Calculated properties

At the r2SCAN level, O6PbTi2 [C2/m] shows a density of 6.10 g/cm³, an energy above competing phases of 17 meV/atom and a cohesive energy of 5.77 eV/atom.